DFT results

| Formula | Space group | System | Theory | Calculated Eg [eV] |
|---|---|---|---|---|
| LaRuSbO6 | P312 | (11-20) surface, 5.3 Å film | r²SCAN | 0.58 |
| Nb3W | R-3m | (0001) surface, 5.6 Å film | HISS | 0.00 |
| MgYSn2 | I4/mmm | (100) surface, 9.0 Å film | HSE | 0.00 |
| Ta3TiC3Si | Cm | (010)-oriented surface, d_slab = 7.6 Å | r²SCAN | 0.00 |
| Cs2PtIClBr2 | Pm | - | r²SCAN+D3(BJ) | 1.83 |
| YSc2Al | P4mm | (110)-oriented surface, d_slab = 4.7 Å | HSEsol | 0.00 |
| CaInO2Cl | C2/m | (100)-oriented surface, d_slab = 21.6 Å | HSE | 3.37 |
| Pb3Sn2Se2Te3 | R3m | (11-20)-oriented surface, d_slab = 4.4 Å | HSE | 1.71 |
| CaZn3Ge2 | C2/m | (100)-oriented surface, d_slab = 14.4 Å | HSE | 0.00 |
| Y3FeAg | P21/m | (010)-oriented surface, d_slab = 5.7 Å | r²SCAN | 0.00 |
| SrNiIn4 | Cmcm | (110) surface, 4.3 Å film | HSE | 0.00 |
| TaNb2Mo3 | Pmma | (001)-oriented surface, d_slab = 9.6 Å | HSE | 0.00 |
| Zr5Cu2Al | I4/mmm | (100)-oriented surface, d_slab = 10.7 Å | HSE | 0.00 |
| KCaBiI6 | P312 | (11-20)-oriented surface, d_slab = 15.8 Å | HSE | 2.99 |
| Y3Sc7 | C2/m | - | HISS | 0.00 |
| YPd2Zn4 | P42/mnm | (100)-oriented surface, d_slab = 3.7 Å | HSE | 0.00 |
| TaVSi | Pnma | (001)-oriented surface, d_slab = 7.8 Å | r²SCAN+SOC | 0.00 |
| TiPdP | - | (001)-oriented slab, ca. 11 Å thick, in the ordered crystal's own setting, outermost Ti sites occupied by Zr | HSE | 0.00 |
| Au3In3Sb | R-3 | (11-20)-oriented surface, d_slab = 8.3 Å | HSEsol | 0.00 |
| SrPb2Te2Se | C2/m | - | HSE | 1.75 |
| Zn4SeSTe2 | I-4 | - | WC | 1.26 |
| Sn4Cd3HgSe8 | R3m | - | HSE06+D3 | 0.90 |
| LaCuS2 | R-3m | - | GGA-PBEsol | 2.13 |
| In4SiCS2 | I-42m | - | MS2 | 0.73 |